Simulation summary

We ran DFT-HSE06 on Ge on Cu's site in wurtzite-stannite Cu2CdGeS4 (space group Pmn21) (remark: further charges may be stable) and found that its charge-state transition level (+/0) referenced to the VBM is 1.65 eV and its charge-state transition level (+/0) under the CBM is 0.02 eV. When N on O's site in Ba3W2O9 (space group R-3c) (site 36f at -0.0 0.16 0.09) is calculated with r2SCAN with HSE06 band edges (remark: further charges may be stable), the charge-state transition level (3+/+) referenced to the VBM is 1.59 eV, the charge-state transition level (3+/+) under the CBM is 3.42 eV, the charge-state transition level (+/-) referenced to the VBM is 1.78 eV and the charge-state transition level (+/-) under the CBM is 3.23 eV. We ran r2SCAN with HSE06 band edges on Se on the Al site (SeAl) in Ag2Al2SeS3 (space group #5) and found that its charge-state transition level (+/0) referenced to the VBM is 0.94 eV, its charge-state transition level (+/0) under the CBM is 1.98 eV, its charge-state transition level (0/-) referenced to the VBM is 1.40 eV, its charge-state transition level (0/-) under the CBM is 1.52 eV, its charge-state transition level (-/2-) referenced to the VBM is 2.67 eV and its charge-state transition level (-/2-) under the CBM is 0.25 eV. We ran DFT-HSE06 on a C atom occupying a Sb lattice site (CSb) in K2AgSb (space group #63) and found that its charge-state transition level (+/0) referenced to the VBM is 0.57 eV, its charge-state transition level (+/0) under the CBM is 1.12 eV, its charge-state transition level (0/-) referenced to the VBM is 1.45 eV and its charge-state transition level (0/-) under the CBM is 0.25 eV. When a Mg atom occupying a Nd lattice site (MgNd) in NdEr3S6 (space group #11) is calculated with r2SCAN with HSE06 band edges (remark: 4f levels left out), the charge-state transition level (+/-) referenced to the VBM is 0.45 eV and the charge-state transition level (+/-) under the CBM is 1.35 eV. We ran r2SCAN+rVV10 with HSE06 band edges on a Se vacancy defect (VSe) in YMgAlSe4 (space group #74) (site 8i at 0.24 0.25 1.0) (remark: further charges may be stable) and found that its charge-state transition level (2+/+) referenced to the VBM is 1.31 eV, its charge-state transition level (2+/+) under the CBM is 0.09 eV, its charge-state transition level (+/0) referenced to the VBM is 1.37 eV and its charge-state transition level (+/0) under the CBM is 0.02 eV. When interstitial O (O_i) in palmierite-type strontium phosphate is calculated with DD-RSH-CAM, the charge-state transition level (2+/+) referenced to the VBM is 1.66 eV, the charge-state transition level (2+/+) under the CBM is 7.92 eV, the charge-state transition level (+/0) referenced to the VBM is 2.67 eV, the charge-state transition level (+/0) under the CBM is 6.91 eV, the charge-state transition level (0/2-) referenced to the VBM is 5.04 eV and the charge-state transition level (0/2-) under the CBM is 4.54 eV. We ran r2SCAN+rVV10 with HSE06 band edges on a Sn vacancy defect (VSn) in Ba3SnP3 (space group #14) (remark: further charges may be stable) and found that its charge-state transition level (2+/0) referenced to the VBM is 0.67 eV, its charge-state transition level (2+/0) under the CBM is 0.71 eV, its charge-state transition level (0/3-) referenced to the VBM is 0.80 eV, its charge-state transition level (0/3-) under the CBM is 0.58 eV, its charge-state transition level (3-/4-) referenced to the VBM is 0.88 eV and its charge-state transition level (3-/4-) under the CBM is 0.49 eV. We ran DFT-HSE06 on N on Se's site in LaBiCu2O2Se2 (space group P4mm) (site 1a at 0 0 0.48) and found that its charge-state transition level (0/-) referenced to the VBM is 0.37 eV and its charge-state transition level (0/-) under the CBM is 0.64 eV. When Sr on the Sc site (SrSc) in Sr6Sc2Al4O15 (space group #5) is calculated with r2SCAN with HSE06 band edges, the charge-state transition level (0/-) referenced to the VBM is 1.44 eV and the charge-state transition level (0/-) under the CBM is 4.34 eV. We ran r2SCAN with HSE06 band edges on Sn on Bi's site in Bi3TaO7 (space group P-1) (site 2i at 0.27 0.54 0.87) and found that its charge-state transition level (+/-) referenced to the VBM is 1.48 eV and its charge-state transition level (+/-) under the CBM is 2.24 eV. When Te vacancy in Ca3SnTe4 (space group P4/mmm) (site 1d at 0.5 0.5 0.5) is calculated with r2SCAN+rVV10 with HSE06 band edges, the charge-state transition level (0/-) referenced to the VBM is 0.79 eV, the charge-state transition level (0/-) under the CBM is 0.18 eV, the charge-state transition level (-/2-) referenced to the VBM is 0.90 eV and the charge-state transition level (-/2-) under the CBM is 0.07 eV.